First-principles data

r2SCAN+rVV10 run on Fr2LiYBr6 in Fm-3m finished: Y 4d electron count per atom (filled states) = 1.7, Br 4p electron count per atom (filled states) = 5.6, mean energy of the filled bromine 4p states measured from the valence band edge = -1.17 eV
r2SCAN run on Ba2MgAg4Ga3 in P-4m2 finished: Ga 4p electron count per atom (filled states) = 2.8, gallium 4p band centre (filled states only, Fermi level at zero) = -2.02 eV
r2SCAN+rVV10 run on Ba5As2O2 in Fmmm finished: O 2p electron count per atom (filled states) = 5.3, mean energy of the filled oxygen 2p states measured from the valence band edge = -2.66 eV
r2SCAN run on Ba2RuRhGa6 in Immm finished: Ga 4s electron count per atom (filled states) = 1.3, gallium 4s band centre (filled states only, Fermi level at zero) = -6.60 eV, Ga 4p electron count per atom (filled states) = 2.1, gallium 4p band centre (filled states only, Fermi level at zero) = -3.04 eV
r2SCAN run on Zr2Ni6Ga in P-3m1 finished: Ga 4p electron count per atom (filled states) = 2.6, gallium 4p band centre (filled states only, Fermi level at zero) = -3.71 eV
r2SCAN+rVV10 run on rock-salt ScBi in Fm-3m finished: Sc 3d electron count per atom (filled states) = 1.8, scandium 3d band centre (filled states only, Fermi level at zero) = -2.14 eV, Bi 6s electron count per atom (filled states) = 1.7, bismuth 6s band centre (filled states only, Fermi level at zero) = -11.07 eV, Bi 6p electron count per atom (filled states) = 4.0, bismuth 6p band centre (filled states only, Fermi level at zero) = -2.57 eV
r2SCAN+rVV10 run on NiCrTe2 in P21/c finished: Ni 3d electron count per atom (filled states) = 8.9, nickel 3d band centre (filled states only, Fermi level at zero) = -2.12 eV, Cr 3d electron count per atom (filled states) = 5.0, chromium 3d band centre (filled states only, Fermi level at zero) = -2.22 eV, Te 5s electron count per atom (filled states) = 1.8, tellurium 5s band centre (filled states only, Fermi level at zero) = -11.71 eV
r2SCAN+rVV10 run on Sc2In3UTe6 in C2/m finished: Sc 3d electron count per atom (filled states) = 1.7, scandium 3d band centre (filled states only, Fermi level at zero) = -3.03 eV, In 5s electron count per atom (filled states) = 1.9, indium 5s band centre (filled states only, Fermi level at zero) = -4.33 eV, In 5p electron count per atom (filled states) = 1.1, U 6d electron count per atom (filled states) = 2.2
r2SCAN+rVV10 run on C24H28Cl4N4O4Pt in P-1 finished: C 2p electron count per atom (filled states) = 2.8, mean energy of the filled carbon 2p states measured from the valence band edge = -4.37 eV, O 2p electron count per atom (filled states) = 4.3, mean energy of the filled oxygen 2p states measured from the valence band edge = -4.12 eV, Cl 3p electron count per atom (filled states) = 5.4, mean energy of the filled chlorine 3p states measured from the valence band edge = -1.52 eV
r2SCAN run on Sc2HfRh5B2 in P4/mbm finished: Sc 3d electron count per atom (filled states) = 1.7, scandium 3d band centre (filled states only, Fermi level at zero) = -2.81 eV, Hf 5d electron count per atom (filled states) = 2.9, hafnium 5d band centre (filled states only, Fermi level at zero) = -3.16 eV, Rh 4d electron count per atom (filled states) = 8.2, rhodium 4d band centre (filled states only, Fermi level at zero) = -3.40 eV
r2SCAN run on Hf2Ru5GeB2 in P4/mbm finished: Hf 5d electron count per atom (filled states) = 2.8, hafnium 5d band centre (filled states only, Fermi level at zero) = -2.84 eV, Ru 4d electron count per atom (filled states) = 7.3, ruthenium 4d band centre (filled states only, Fermi level at zero) = -2.67 eV, Ge 4s electron count per atom (filled states) = 1.2, germanium 4s band centre (filled states only, Fermi level at zero) = -9.70 eV
r2SCAN+rVV10 run on Hg3ZrS2Cl6 in P-3m1 finished: Hg 5d electron count per atom (filled states) = 9.9, mean energy of the filled mercury 5d states measured from the valence band edge = -5.41 eV, Zr 4d electron count per atom (filled states) = 2.4, S 3p electron count per atom (filled states) = 4.7, mean energy of the filled sulfur 3p states measured from the valence band edge = -1.97 eV, Cl 3p electron count per atom (filled states) = 5.5
r2SCAN+rVV10 run on Ra2PoSe2 in I4/mmm finished: Po 6p electron count per atom (filled states) = 4.6, mean energy of the filled polonium 6p states measured from the valence band edge = -1.89 eV, Se 4p electron count per atom (filled states) = 5.2, mean energy of the filled selenium 4p states measured from the valence band edge = -1.89 eV
r2SCAN+rVV10 run on La5RhSe4 in I4/mmm finished: La 5d electron count per atom (filled states) = 2.0, lanthanum 5d band centre (filled states only, Fermi level at zero) = -3.03 eV, La 4f electron count per atom (filled states) = 0.2, lanthanum 4f band centre (filled states only, Fermi level at zero) = -2.37 eV, Rh 4d electron count per atom (filled states) = 8.3, rhodium 4d band centre (filled states only, Fermi level at zero) = -2.56 eV
r2SCAN run on SrAl in Cmcm finished: Al 3p electron count per atom (filled states) = 2.9, aluminum 3p band centre (filled states only, Fermi level at zero) = -1.35 eV
r2SCAN run on FePt6In in P4/mmm finished: Fe 3d electron count per atom (filled states) = 6.3, iron 3d band centre (filled states only, Fermi level at zero) = -4.20 eV, Pt 5d electron count per atom (filled states) = 9.0, platinum 5d band centre (filled states only, Fermi level at zero) = -3.40 eV, In 5s electron count per atom (filled states) = 1.2, indium 5s band centre (filled states only, Fermi level at zero) = -6.43 eV
r2SCAN+U+rVV10 run on NiBr2 in R-3m finished: Ni 3d electron count per atom (filled states) = 8.3, mean energy of the filled nickel 3d states measured from the valence band edge = -3.42 eV, Br 4p electron count per atom (filled states) = 5.5, mean energy of the filled bromine 4p states measured from the valence band edge = -2.17 eV
r2SCAN run on Hf2Ta3Ir in P63/mmc finished: Hf 5d electron count per atom (filled states) = 2.9, hafnium 5d band centre (filled states only, Fermi level at zero) = -1.77 eV, Ta 5d electron count per atom (filled states) = 4.1, tantalum 5d band centre (filled states only, Fermi level at zero) = -2.16 eV, Ir 5d electron count per atom (filled states) = 7.8, iridium 5d band centre (filled states only, Fermi level at zero) = -3.78 eV
r2SCAN+rVV10 run on Rb3PaS8 in I-42m finished: Rb 4p electron count per atom (filled states) = 6.0, mean energy of the filled rubidium 4p states measured from the valence band edge = -10.63 eV, Pa 6d electron count per atom (filled states) = 2.8, Pa 5f electron count per atom (filled states) = 1.7, mean energy of the filled protactinium 5f states measured from the valence band edge = -1.59 eV, S 3p electron count per atom (filled states) = 4.4
r2SCAN+rVV10 run on Nb4P2S21 in C2 finished: Nb 4d electron count per atom (filled states) = 4.0, mean energy of the filled niobium 4d states measured from the valence band edge = -3.12 eV, P 3p electron count per atom (filled states) = 2.8, S 3p electron count per atom (filled states) = 4.3, mean energy of the filled sulfur 3p states measured from the valence band edge = -3.72 eV
r2SCAN run on MgSi in P-1 finished: Si 3p electron count per atom (filled states) = 3.6, silicon 3p band centre (filled states only, Fermi level at zero) = -3.65 eV
r2SCAN+rVV10 run on ordered MnTe0.5Se1.5 in P-3m1 finished: Se 4p electron count per atom (filled states) = 4.5, selenium 4p band centre (filled states only, Fermi level at zero) = -3.25 eV
r2SCAN run on Hf5RhSb2 in I4/mcm finished: Hf 5d electron count per atom (filled states) = 3.1, hafnium 5d band centre (filled states only, Fermi level at zero) = -2.11 eV, Rh 4d electron count per atom (filled states) = 8.2, rhodium 4d band centre (filled states only, Fermi level at zero) = -3.25 eV, Sb 5s electron count per atom (filled states) = 1.4, antimony 5s band centre (filled states only, Fermi level at zero) = -10.63 eV
r2SCAN run on LiH3As2O7 in C2/m finished: H 1s electron count per atom (filled states) = 0.3, mean energy of the filled hydrogen 1s states measured from the valence band edge = -6.13 eV, As 4s electron count per atom (filled states) = 0.6, mean energy of the filled arsenic 4s states measured from the valence band edge = -9.23 eV, As 4p electron count per atom (filled states) = 1.2, mean energy of the filled arsenic 4p states measured from the valence band edge = -5.05 eV
r2SCAN+U+rVV10 run on CsMnSeBr6 in P1 finished: Cs 5p electron count per atom (filled states) = 6.0, mean energy of the filled cesium 5p states measured from the valence band edge = -7.18 eV, Mn 3d electron count per atom (filled states) = 5.2, mean energy of the filled manganese 3d states measured from the valence band edge = -3.24 eV, Se 4p electron count per atom (filled states) = 3.5, Br 4p electron count per atom (filled states) = 5.4
r2SCAN run on LiCaGa4 in P-6m2 finished: Ga 4s electron count per atom (filled states) = 1.1, gallium 4s band centre (filled states only, Fermi level at zero) = -6.53 eV, Ga 4p electron count per atom (filled states) = 2.4, gallium 4p band centre (filled states only, Fermi level at zero) = -2.74 eV
r2SCAN run on HfRhIrAl in I-4m2 finished: Al 3p electron count per atom (filled states) = 2.2, aluminum 3p band centre (filled states only, Fermi level at zero) = -4.13 eV
r2SCAN+rVV10 run on Cu2C4N2H3SCl in P-1 finished: Cu 3d electron count per atom (filled states) = 9.7, mean energy of the filled copper 3d states measured from the valence band edge = -1.68 eV, C 2p electron count per atom (filled states) = 2.3, mean energy of the filled carbon 2p states measured from the valence band edge = -6.69 eV, N 2p electron count per atom (filled states) = 3.2, mean energy of the filled nitrogen 2p states measured from the valence band edge = -6.13 eV
r2SCAN run on GdRhSi in Pnma finished: Si 3p electron count per atom (filled states) = 2.8, silicon 3p band centre (filled states only, Fermi level at zero) = -3.19 eV
r2SCAN run on La2PdAl3 in P63/mmc finished: La 5d electron count per atom (filled states) = 2.4, lanthanum 5d band centre (filled states only, Fermi level at zero) = -2.05 eV, La 4f electron count per atom (filled states) = 0.2, lanthanum 4f band centre (filled states only, Fermi level at zero) = -1.37 eV, Pd 4d electron count per atom (filled states) = 9.2, palladium 4d band centre (filled states only, Fermi level at zero) = -3.37 eV
r2SCAN+U run on FePO4 in Pc finished: Fe 3d electron count per atom (filled states) = 5.7, mean energy of the filled iron 3d states measured from the valence band edge = -5.16 eV, P 3p electron count per atom (filled states) = 1.0, mean energy of the filled phosphorus 3p states measured from the valence band edge = -4.92 eV, O 2p electron count per atom (filled states) = 5.1, mean energy of the filled oxygen 2p states measured from the valence band edge = -2.68 eV
r2SCAN run on Y3Au2In4 in C2/m finished: In 5p electron count per atom (filled states) = 2.4, indium 5p band centre (filled states only, Fermi level at zero) = -2.88 eV